When monolayer phosphorene stacked on monolayer MoxW1−xSe2 (x = 0.5) is calculated with r²SCAN+rVV10 with HSE06 band edges (remark: this method failed a lab check: barrier for holes), the hole barrier from the lower sheet into the upper is -0.077 eV.

When monolayer MoS2 stacked on monolayer MgPSe3 is calculated with r²SCAN+rVV10 with HSE06 band edges (remark: this method failed a lab check: barrier for holes), the hole barrier from the lower sheet into the upper is -0.366 eV.

We ran HSE06 + spin-orbit coupling on the Ge/Al0.625Ga0.375P0.75Sb0.25 interface on Ge(110) (remark: this method failed a lab check: barrier for electrons) and found that its electron barrier from the first layer into the second is 0.062 eV.

When a tetragonal Mo2B(211)/half-Heusler LiAlSi(110) junction is calculated with r²SCAN+rVV10, the shortest distance across is 2.23 Å and the interface dipole is 1.07 eV.

When Al in place of Si at the interface of IrSi(001) on Si(111) (1.3×10¹⁴ per cm²) is calculated with r²SCAN (remark: another sort of site lies lower; the contact is strongly strained; an idealized interface; this method failed its lab check), the energy relative to the main interface site (in place of Si, in the interior of Si) is 1.48 eV, the energy relative to the main interface site (in place of Si, in the sixth atomic layer of Si) is 1.45 eV, the energy relative to the main interface site (in place of Si, in the third atomic layer of Si) is 1.32 eV, the energy relative to the main interface site (in place of Si, in the first atomic layer of Si) is 0.88 eV, the energy relative to the main interface site (in place of Si, in the first atomic layer of IrSi) is 0.21 eV and the energy relative to the main interface site (in place of Ir, in the third atomic layer of IrSi) is -0.11 eV.

When YS on ZnS(001) is calculated with r²SCAN, the interface energy is -1.25 J/m².

When Fm-3m SrO(100) on Fm-3m Cs2TeBr6(100) is calculated with r²SCAN+rVV10 with HSE06 band edges, the valence offset (film less substrate) is 0.51 eV and the conduction offset (film less substrate) is 2.85 eV.

We ran r²SCAN+rVV10 with HSE06 band edges on tetragonal SnO2(100) on top of rock-salt TmN(100) (remark: 4f levels left out) and found that its valence offset (film less substrate) is -3.22 eV and its conduction offset (film less substrate) is -1.30 eV.

When the InP/MgS1−xSex (x = 0.375) interface on InP(110) is calculated with HSE06 + spin-orbit coupling (remark: this method failed a lab check: barrier for electrons), the electron barrier from the first layer into the second is 0.750 eV.

When Ge/Al0.3125Ga0.6875P0.625Sb0.375 on Ge(110) is calculated with HSE06 + spin-orbit coupling, the hole barrier from the first layer into the second is 0.479 eV, the calculated first layer's gap is 0.716 eV and the calculated second layer's gap is 1.295 eV.

We ran r²SCAN on H as an interstitial at the interface of Ti3SiC2(0001) on 4H-SiC(0001) (3.05×10¹⁴ per cm²) (remark: a nearly equal site gives another shift; an idealized interface; this method failed its lab check on Si and Ge) and found that its shift of the electron barrier (doped less clean) is -0.25 eV.

We ran r²SCAN with HSE06 band edges on the interface between ZrZn2 and AlGaN2(10-10) (remark: this method failed its lab check) and found that its electron barrier is 1.23 eV and its hole barrier is 2.95 eV.